DFT results

transition-state theory on HSE06-D3(BJ)//r2SCAN+rVV10 gives diethyl sulfide adsorbed on methylated amorphous SiO2 with 2.8 Si-CH3/nm² and 1.4 OH/nm² (model of SiOCH) (1.45 nm² cell, gas at 10 Pa) (remark: not checked against measurements; one patch of a glass that a learned potential made; the slab may have a lower form) a common logarithm of the fraction of sites occupied by the intact molecule at equilibrium at 250 °C, disregarding reactions of -5.4.

PBEsol predicts that manganese at the Σ17 (410)[001] symmetric tilt boundary in face-centered cubic copper (one solute atom per 0.79 nm²) (remark: the same calculation in r2SCAN missed its lab check) has a solute binding energy at the most stable site relative to a substitutional site in bulk Cu, negative if bound of -0.40 eV.

r2SCAN+rVV10 with PBEsol's Born charges and ε∞ predicts that Zn-substituted rutile TiO2 (8-f.u. supercell, 2 Zn_Ti, 2 oxygen vacancies) (lowest arrangement found, stress-free, space group P1, the ideal rutile cell's axes a ≤ b, single domain at 0 K and fixed strain) (remark: this method missed its lab check; the rutile cell is probably only metastable; the cell is polar, so this may be a frozen ferroelectric's response; undoped rutile TiO2 comes out much too soft) has a ⟨ε_s⟩ of 32.6, a static ε_r (E ∥ a) of 36.5, a static dielectric constant along b of 35.9 and a static dielectric tensor component ε_cc of 25.5.

PBEsol predicts that the band of the antisymmetric Hf-O stretch of O bonded to three Hf (mixed with the bend of OH bonded to three Hf; skeletal bend at Hf bonded to three Cl and three O; the 2nd highest in wavenumber of 3 such; one mode per cell) at the reacting site after the step O-H* + HfCl4 → O-HfCl3* + HCl on hydroxylated (001) surface of monoclinic HfO2 with 7.6 bridging OH groups per nm² (1.1 nm² cell) (remark: such values missed their lab check in r2SCAN+rVV10; the product may have lower forms; less sure, as it couples to atoms that were held) has a harmonic wavenumber of 575 cm^-1.

one-shot HSE06 on r2SCAN+rVV10 orbitals and geometries predicts that a freestanding (001)-oriented Hf0.5Zr0.5O2 thin film 6 cation layers thick, cut from the ferroelectric orthorhombic Pca2_1 phase (polar axis c, Hf and Zr in alternate planes, with 1 × (F⁻ added on the positive face and H⁺ added on the negative face) per 26 Å² cell) (remark: not checked against measurements; sensitive to the arrangement of H; the k-mesh can miss a band edge) has a bulk-referenced electron affinity (positive polarization face) of 1.66 eV and a bulk-referenced electron affinity (negative polarization face) of 1.67 eV.

HISS predicts that substitutional N at the O site in a-InGaZnO with In:Ga:Zn = 1:4:1 (at an O site originally bonded to Ga at 1.80 Å, Ga at 1.81 Å, Ga at 2.03 Å) (remark: a learned potential made the glass; not checked against measurements, and a related check on crystals missed; a single hole may be bound too weakly; one site in one model) has a (-/0) CTL below the CBM of 0.84 eV and a (-/0) CTL above the VBM of 2.91 eV.

PBE0-D3(BJ)//ωB97X-D3(BJ) gives the gas-phase dissociative electron attachment e⁻ + Pd(allyl)(NH2) → Pd(allyl)⁻ (rearranged) + NH2 (remark: not checked against measurements) a 0 K thermochemical limit for the reaction of 1.94 eV.

optB88-vdW//rev-vdW-DF2 gives the conversion of Al(CH3CH(CH2)CH3)2 and TaCl5 into Al(CH3CH(CH2)CH3)2Cl and TaCl4 (all adsorbed) on the aluminum-terminated (110) face of Al3Ta (remark: the same calculation in rev-vdW-DF2 missed its lab check; a lower minimum lies just before the saddle) an E_act vs. separately adsorbed reactants of 0.08 eV.

PBE0-D3(BJ)//ωB97X-D3(BJ) gives the gas-phase dissociative electron attachment e⁻ + TiF2(NMe2) → TiF(NMe2) + F⁻ (remark: not checked against measurements) a 0 K thermochemical limit for the reaction of 3.19 eV.

r2SCAN ΔSCF on r2SCAN+rVV10 geometries predicts that an F atom (bonded to Si of the surface) of reacted F2 (split into F (on N) and F (on Si)) on β-Si3N4(0001) with 6.0 F and 6.0 NH per nm² (coverage 0.67 per nm²) (remark: not checked against measurements; other products may be lower) has a BE(F 1s) − BE(F 1s, F bonded to F in F2 gas) of -5.33 eV, an initial-state (IS) contribution to the F 1s core-electron binding energy (CEBE) shift from F bound to another F atom in gaseous F2 of -3.56 eV and a ΔBE_final-state(F 1s) relative to F bonded to F in F2(g) of -1.77 eV.

scalar-relativistic ωB97M-V predicts that a pair of neutral Li and Hg atoms in vacuum (lowest electronic state found, relative to the separate atoms) (remark: not checked against measurements) has an E_int at R = 0.4 Å of 765.4 eV, an E_int at R = 0.45 Å of 551.5 eV, an E_int at R = 0.5 Å of 406.5 eV, an E_int at R = 0.6 Å of 234.6 eV, an E_int at R = 0.7 Å of 143.8 eV and an E_int at R = 0.8 Å of 91.34 eV.

LAK on r2SCAN+rVV10 geometries gives hexagonal 2H-MoSe2 (P63/mmc) with Se sites 1.56% occupied by As (5.0×10²⁰ dopants/cm³) (bulk layered crystal, periodic array of neutral dopants, at the undoped r2SCAN+rVV10 lattice, no spin-orbit coupling) (remark: the same calculation in HSE06 missed its lab check) a calculated band gap change of the undoped host at the same hole concentration in a jellium background of 0.002 eV.